| Compound | Case | Functional | Remark | Energy of the molecule beside the bond before it reacts (relative to the free gas and the empty glass) [eV] |
|---|---|---|---|---|
| amorphous SiO2 with one OH group to six Si (modelled as Si36O75H6) | reaction Si-O + NH3 → Si-NH2 + H-O of one molecule with one Si-O bond, at one 1.61 Å bond picked as typical, with the attacked Si bonded to 4 O, and the leaving O to 2 Si at an angle of 134° to the bond | rev-vdW-DF2 on r2SCAN+rVV10 geometries | not checked against measurements; the glass is a bond-switching model | -0.33 |
| organosilicate glass (SiCOH) with CH2 as a quarter of its bridges (modelled as Si32C16O48H32) | reaction Si-C + H2 → Si-H + H-C of one molecule with one Si-C bond, at one 1.87 Å bond picked for a low product, with the attacked Si bonded to 2 O and 2 C, and the leaving C to 2 H and 2 Si at angles of 107°, 111° and 116° to the bond | PBE0-D3(BJ) on r2SCAN+rVV10 geometries | not checked against measurements; the glass is a bond-switching model | -0.15 |
| amorphous SiBCN (hydrogen content 8 at.%, cell composition Si$_{28}$B$_{24}$N$_{54}$C$_{8}$H$_{10}$) | reaction B-C + HF → B-F + H-C of one molecule with one B-C bond, one site chosen for a low TS energy: bond length 1.55 Å, B under attack bound to 2 N and 1 C, departing C bound to 3 B and 1 Si at 93°, 99° and 105° from the bond | r2SCAN on r2SCAN+rVV10 geometries | not checked against measurements; the glass is a bond-switching model; this glass's gap and easiest reactions may be those of defects | -0.70 |
| HfSiO$_{4}$ glass | reaction Si-O + H2 → Si-H + H-O of one molecule with one Si-O bond, site selected as typical, Si–O distance 1.62 Å, first shell of 4 O for the attacked Si and 2 Si for the leaving O, Si–O–Si = 133° | r2SCAN+rVV10 | not checked against measurements; a learned potential made the glass; the search is unsure in glasses with a metal | -0.08 |
| BPSG oxide with atomic ratios B/Si = 3/14 and P/Si = 2/14 (simulation cell Si$_{28}$B$_{6}$P$_{4}$O$_{75}$) | reaction B-O + H2 → B-H + H-O of one molecule with one B-O bond, one representative 1.35 Å B–O bond in a 142° B–O–Si linkage, with 3 O ligands on the attacked B and 1 B and 1 Si on the leaving O | rev-vdW-DF2 on r2SCAN+rVV10 geometries | not checked against measurements; the glass is a bond-switching model | -0.11 |
| amorphous SiOCN (hydrogen content 11 at.%, cell composition Si$_{40}$O$_{40}$N$_{18}$C$_{10}$H$_{14}$) | reaction Si-C + H2O → Si-OH + H-C of one molecule with one Si-C bond, one representative bond, r = 1.88 Å, attacked atom Si (neighbors O ×2, N ×1, C ×1), leaving atom C (neighbors H ×2, Si ×2, angles to the bond 106°/106°/129°) | PBE0-D3(BJ) on r2SCAN+rVV10 geometries | not checked against measurements; the glass is a bond-switching model | -0.34 |
| hydrogenated amorphous silicon carbonitride (a-SiCN:H, 21 at.% H, Si$_{46}$N$_{32}$C$_{26}$H$_{28}$ cell) | reaction Si-C + HF → Si-F + H-C of one molecule with one Si-C bond, a single 1.91 Å bond, picked for its low product energy, between the attacked Si (bound to 2 N, 2 C) and the leaving C (bound to 1 H, 3 Si, angles to the bond 84°, 114°, 122°) | r2SCAN+rVV10 | not checked against measurements; the glass is a bond-switching model; this glass's gap and easiest reactions may be those of defects | -0.68 |
| GeS$_{2}$ glass | reaction Ge-S + H2O → Ge-OH + H-S of one molecule with one Ge-S bond, single reaction site chosen for low E$_{TS}$ and low E$_{product}$, 2.14 Å bond, first shell of attacked Ge: 3 S, of leaving S: 2 Ge, θ(Ge–S–Ge) = 100° | r2SCAN+rVV10 | not checked against measurements; a learned potential made the glass | -1.43 |
| SiO$_{2}$ glass | reaction Si-O + NH3 → Si-NH2 + H-O of one molecule with one Si-O bond, site selected as typical, Si–O distance 1.63 Å, first shell of 4 O for the attacked Si and 2 Si for the leaving O, Si–O–Si = 125° | rev-vdW-DF2 on r2SCAN+rVV10 geometries | not checked against measurements; a learned potential made the glass | -0.20 |
| a-SiC:H with 42 at.% H (modeled as Si$_{40}$C$_{44}$H$_{60}$) | reaction Si-Si + H2 → Si-H + H-Si of one molecule with one Si-Si bond, at one 2.49 Å bond picked for a low product, with the attacked Si bonded to 3 C and 1 Si, and the leaving Si to 1 H, 2 C and 1 Si at angles of 96°, 107° and 119° to the bond | PBE0-D3(BJ) on r2SCAN+rVV10 geometries | not checked against measurements; the glass is a bond-switching model | 0.96 |
| OSG (SiCOH) with two methyl groups per three Si atoms (modeled as Si$_{27}$C$_{18}$O$_{45}$H$_{54}$) | reaction Si-CH3 + H2O → Si-OH + CH4 of one molecule with one Si-CH3 bond, for one 1.83 Å Si–C bond selected for low transition-state energy, attacked Si coordinated by 3 O and 1 C, leaving C by 3 H and 1 Si, at 111°, 111° and 111° to the breaking bond | PBE0-D3(BJ) on r2SCAN+rVV10 geometries | not checked against measurements; the glass is a bond-switching model | -0.31 |
| amorphous MgSiO3 | reaction Si-O + HF → Si-F + H-O of one molecule with one Si-O bond, at one 1.59 Å bond picked for a low transition state, with the attacked Si bonded to 4 O, and the leaving O to 1 Si and 2 Mg at angles of 90° and 135° to the bond | rev-vdW-DF2 on r2SCAN+rVV10 geometries | not checked against measurements; a learned potential made the glass; other bonds change too; the search is unsure in glasses with a metal; counted from a lower form of the glass | -0.95 |
| hydrogenated amorphous silicon nitride (SiN:H) with 20% H (modelled as Si44N62H26) | reaction Si-H + H2S → Si-SH + H2 of one molecule with one Si-H bond, at one 1.48 Å bond picked for a low transition state, with the attacked Si bonded to 1 H and 3 N, and the leaving H to 1 Si | r2SCAN on r2SCAN+rVV10 geometries | not checked against measurements; the glass is a bond-switching model | -0.47 |
| TiO$_{2}$ glass | reaction Ti-O + HF → Ti-F + H-O of one molecule with one Ti-O bond, scissile bond of 1.79 Å chosen to give a low-energy product, attacked Ti center 5-fold coordinated by O, departing O 2-fold by Ti with a bond angle of 138° | r2SCAN+rVV10 | not checked against measurements; a learned potential made the glass; other bonds change too; the search is unsure in glasses with a metal | -0.37 |
| hydrogenated amorphous silicon carbonitride (a-SiCN:H, 39 at.% H, Si$_{36}$N$_{22}$C$_{28}$H$_{54}$ cell) | reaction Si-N + CH3OH → Si-OCH3 + H-N of one molecule with one Si-N bond, single bond of length 1.75 Å chosen for a low saddle-point energy, nearest neighbours 1 H and 3 N for the attacked Si and 3 Si for the leaving N, angles to the bond at the latter 113° and 122° | r2SCAN on r2SCAN+rVV10 geometries | not checked against measurements; the glass is a bond-switching model | -0.28 |
| organosilicate glass (SiCOH) with CH3/Si = 1/3 (Si$_{30}$C$_{10}$O$_{55}$H$_{30}$ model) | reaction Si-O + H2 → Si-H + H-O of one molecule with one Si-O bond, single site chosen for low product energy, bond length: 1.63 Å, attacked Si coordination: 3 O + 1 C, leaving O coordination: 2 Si, bond angle at that O: 145° | PBE0-D3(BJ) on r2SCAN+rVV10 geometries | not checked against measurements; the glass is a bond-switching model | -0.08 |
| Zr$_{2}$Al$_{2}$O$_{7}$ glass | reaction Al-O + NH3 → Al-NH2 + H-O of one molecule with one Al-O bond, attack at Al with 5 O nearest neighbors, breaking a typical 1.96 Å bond to O, which has 1 Al and 2 Zr neighbors and bond angles of 102° and 139° with that bond | r2SCAN+rVV10 | not checked against measurements; a learned potential made the glass; other bonds change too; the search is unsure in glasses with a metal | 1.13 |
| Si$_{3}$N$_{4}$ glass | reaction Si-N + H2S → Si-SH + H-N of one molecule with one Si-N bond, site selected as typical, Si–N distance 1.65 Å, first shell of 4 N for the attacked Si and 2 Si for the leaving N, Si–N–Si = 129° | r2SCAN+rVV10 | not checked against measurements; a learned potential made the glass | 4.01 |
| amorphous SiO_x (x = 1.75) in a supercell of composition Si$_{40}$O$_{70}$ | reaction Si-O + NH3 → Si-NH2 + H-O of one molecule with one Si-O bond, attack on Si bonded to 3 O and 1 Si at one representative 1.63 Å bond, leaving O bonded to 2 Si, 147° bond angle at that O | r2SCAN on r2SCAN+rVV10 geometries | not checked against measurements; the glass is a bond-switching model; other bonds change too | 0.16 |
| Hf$_{2}$Si$_{2}$O$_{5}$N$_{2}$ glass | reaction Si-N + NH3 → Si-NH2 + H-N of one molecule with one Si-N bond, one site chosen for a low TS energy: bond length 1.78 Å, Si under attack bound to 2 O and 2 N, departing N bound to 1 Si and 3 Hf at 98°, 112° and 136° from the bond | r2SCAN+rVV10 | not checked against measurements; a learned potential made the glass; other bonds change too; the search is unsure in glasses with a metal | -0.60 |
| phosphosilicate glass with one P to eight Si (modelled as Si32P4O74) | reaction Si-O + HCl → Si-Cl + H-O of one molecule with one Si-O bond, at one 1.63 Å bond picked for a low transition state, with the attacked Si bonded to 4 O, and the leaving O to 2 Si at an angle of 137° to the bond | PBE0-D3(BJ) on r2SCAN+rVV10 geometries | not checked against measurements; the glass is a bond-switching model | -0.41 |
| BSG (Si$_{30}$B$_{8}$O$_{72}$, B:Si = 4:15) | reaction Si-O + HF → Si-F + H-O of one molecule with one Si-O bond, one site chosen for a low-lying TS, d(Si–O) = 1.63 Å, ∠Si–O–Si = 133°, 4 O on the attacked Si, 2 Si on the leaving O | r2SCAN+rVV10 | not checked against measurements; the glass is a bond-switching model | -0.56 |
| hydrogenated silicon-rich silicon nitride (SRN, a-SiN:H, H atomic fraction 13%) represented by Si$_{52}$N$_{56}$H$_{16}$ | reaction Si-N + H2 → Si-H + H-N of one molecule with one Si-N bond, at one 1.79 Å bond picked as typical, with the attacked Si bonded to 1 H, 2 N and 1 Si, and the leaving N to 3 Si at angles of 108° and 115° to the bond | r2SCAN on r2SCAN+rVV10 geometries | not checked against measurements; the glass is a bond-switching model | 0.69 |
| CaMgSi$_{2}$O$_{6}$ glass | reaction Si-O + H2O → Si-OH + H-O of one molecule with one Si-O bond, for cleavage of one 1.91 Å bond chosen for its low final-state energy, with attack on Si bound to 5 O and the leaving O bridging 2 Si and 1 Mg at 93° and 138° to the cleaved bond | r2SCAN on r2SCAN+rVV10 geometries | not checked against measurements; a learned potential made the glass; other bonds change too; the search is unsure in glasses with a metal | -0.44 |
| Y$_{2}$Si$_{2}$O$_{7}$ glass | reaction Si-O + H2O → Si-OH + H-O of one molecule with one Si-O bond, attack at Si with 4 O nearest neighbors, breaking a typical 1.64 Å bond to O, which has 1 Si and 2 Y neighbors and bond angles of 97° and 124° with that bond | rev-vdW-DF2 on r2SCAN+rVV10 geometries | not checked against measurements; a learned potential made the glass; other bonds change too; the search is unsure in glasses with a metal | 0.17 |
| amorphous SiOₓ with x = 1.5 (modelled as Si44O66) | reaction Si-O + H2O → Si-OH + H-O of one molecule with one Si-O bond, at one 1.64 Å bond picked as typical, with the attacked Si bonded to 4 O, and the leaving O to 2 Si at an angle of 124° to the bond | PBE0-D3(BJ) on r2SCAN+rVV10 geometries | not checked against measurements; the glass is a bond-switching model | -0.57 |
| Si$_{36}$F$_{8}$O$_{68}$ model of FSG (SiOF) containing 7 atom % F | reaction Si-O + H2 → Si-H + H-O of one molecule with one Si-O bond, scissile bond of 1.63 Å chosen to give a low-energy product, attacked Si center 4-fold coordinated by O, departing O 2-fold by Si with a bond angle of 123° | r2SCAN+rVV10 | not checked against measurements; the glass is a bond-switching model | -0.03 |
| Si$_{22}$C$_{22}$O$_{33}$H$_{66}$ model of organosilicate glass (SiCOH) with a methyl-to-silicon ratio of 1 | reaction Si-CH3 + H2 → Si-H + CH4 of one molecule with one Si-CH3 bond, for one 1.86 Å Si–C bond selected for low transition-state energy, attacked Si coordinated by 2 O and 2 C, leaving C by 3 H and 1 Si, at 110°, 111° and 112° to the breaking bond | rev-vdW-DF2 on r2SCAN+rVV10 geometries | not checked against measurements; the glass is a bond-switching model | -0.07 |
| amorphous Ta2O5 | reaction Ta-O + NH3 → Ta-NH2 + H-O of one molecule with one Ta-O bond, at one 2.07 Å bond picked as typical, with the attacked Ta bonded to 6 O, and the leaving O to 3 Ta at angles of 106° and 106° to the bond | PBE0-D3(BJ) on r2SCAN+rVV10 geometries | not checked against measurements; a learned potential made the glass; other bonds change too; the search is unsure in glasses with a metal | 0.46 |
| amorphous LaAlO3 | reaction La-O + NH3 → La-NH2 + H-O of one molecule with one La-O bond, at one 2.45 Å bond picked as typical, with the attacked La bonded to 6 O, and the leaving O to 1 Al and 3 La at angles of 99°, 112° and 121° to the bond | rev-vdW-DF2 on r2SCAN+rVV10 geometries | not checked against measurements; a learned potential made the glass; other bonds change too; the search is unsure in glasses with a metal | 1.82 |
| amorphous Si2N2O | reaction Si-O + H2 → Si-H + H-O of one molecule with one Si-O bond, at one 1.6 Å bond picked as typical, with the attacked Si bonded to 3 O and 1 N, and the leaving O to 2 Si at an angle of 145° to the bond | r2SCAN on r2SCAN+rVV10 geometries | not checked against measurements; a learned potential made the glass | 0.05 |
| SrTiO$_{3}$ glass | reaction Ti-O + H2O → Ti-OH + H-O of one molecule with one Ti-O bond, one site chosen for a low-lying TS, bond length 1.76 Å, attacked Ti neighbors: 5 O, leaving O neighbors: 1 Ti + 2 Sr, angles to the bond: 96°, 141° | r2SCAN+rVV10 | not checked against measurements; a learned potential made the glass; other bonds change too; the search is unsure in glasses with a metal | -0.63 |